Simulation summary

1. AsO5V (P21/c, no. 14): r²SCAN, on the structure from r²SCAN, of the electrons alone, at long wavelengths n_r2SCAN 2.045, Δn (r2SCAN) 0.413